Calculated properties

- LaThN2I (P21/m), at 2 GPa: HISS+SOC (remark: without LO-TO splitting) highest zone-center phonon frequency 638 cm⁻¹
- ordered SnSi<sub>0.5</sub>Ge<sub>0.5</sub>Se<sub>3</sub> (P2<sub>1</sub>): r2SCAN+rVV10 volume 27.3 Å³ per atom
- ordered NaIn<sub>0.5</sub>Al<sub>0.5</sub>Se<sub>2</sub> (I-4): TASK mean electron effective mass 0.51 electron masses
- ordered Zr<sub>0.5</sub>Ti<sub>0.5</sub>Mn<sub>2</sub> (F-43m): PBEsol+SOC density of states within about 0.2 eV of the Fermi level 1.142 states/eV per atom, largest spin moment on one atom 0.705 μB, largest orbital moment on one atom, in size 0.007 μB
- SrMgCdAs2O8 (R3): r²SCAN volume 12.6 Å³ per atom
- ordered GaP<sub>0.6</sub>As<sub>0.4</sub> (Cm), at a pressure of 2 GPa: r²SCAN (remark: without LO-TO splitting) highest zone-center phonon frequency 385 cm⁻¹
- Na2CdSiSe4 (I-4): PBEsol+D3(BJ) theoretical band gap 1.88 eV
- ordered Mg<sub>0.2</sub>Zn<sub>0.8</sub>Se<sub>0.6</sub>Te<sub>0.4</sub> (R3m), +2% biaxial (0001) strain at constant perpendicular cell length: LDA energy relative to the unstrained cell 8.140 meV/atom, mean in-plane stress, positive in tension 2.484 GPa
- Zr<sub>4</sub>AgGa (I422), uniaxial strain ∥ [100]: -2.4%: LDA density of states within about 0.2 eV of the Fermi level 1.212 states/eV per atom
- VMo<sub>3</sub>N<sub>4</sub> (P-6m2), sheared by +3.6% between the [0001] and [1-100] axes: GGA-PBEsol resistivity at 300 K 18.9 μΩ cm
- NaGaSe<sub>2</sub> (I-42d): HSE volume 26.7 Å³ per atom
- TaNbWRu (P4mm): GGA-PBEsol formation energy -0.22 eV per atom
- ordered Mg<sub>0.4</sub>Zn<sub>0.6</sub>S<sub>0.6</sub>Te<sub>0.4</sub> (R3m), uniaxial strain ∥ [1-100]: +2%: HSE lattice constant a 4.181 Å, lattice constant c 49.91 Å, density 3.985 g/cm³, mean distance to the nearest neighbour 2.448 Å, shortest distance from Mg to its first shell of neighbours 2.470 Å, longest distance from Mg to its first shell of neighbours 2.495 Å
- ScZr<sub>4</sub>In (Cmmm): HSEsol lowest optical phonon at the zone centre (negative if imaginary) 97.76 cm⁻¹
- Al<sub>3</sub>As<sub>2</sub>Bi (Imm2): MACE-MPA-0+D3(BJ) (machine-learned potential) volume 25.2 Å³ per atom
- HfRhCo<sub>4</sub> (F-43m), keeping the NbRhCo<sub>4</sub> lattice: r2SCAN+rVV10 net magnetic moment 1.15 μB per atom
- KMg<sub>4</sub>As<sub>3</sub> (R-3m): GGA-PBEsol bulk modulus 37 GPa
- BaBS<sub>3</sub> (P1): r²SCAN lowest optical phonon at the zone centre (negative if imaginary) 49.37 cm⁻¹, mean electronic relative permittivity 4.310, long-wavelength refractive index (mean over directions) 2.076
- CaZnSi (P6<sub>3</sub>/mmc): vdW-DF3-opt1 density of states within about 0.2 eV of the Fermi level 0.249 states/eV per atom
- Rb<sub>3</sub>SeF (Pm-3m): HSE volume 31.7 Å³ per atom
- Li<sub>4</sub>SrAs<sub>2</sub> (R-3m): PBEsol+D3(BJ) (remark: doubtful: it includes the strain energy of another functional's geometry) formation energy -0.89 eV per atom
- RhNiSi<sub>2</sub> (P4mm): r²SCAN theoretical band gap 0.00 eV
- BaNiIn (P6<sub>3</sub>/mmc): MACE-MPA-0 (machine-learned potential) formation energy -0.14 eV per atom
- BaYPd<sub>2</sub>Al<sub>4</sub> (Amm2): r2SCAN+SOC formation energy -0.65 eV per atom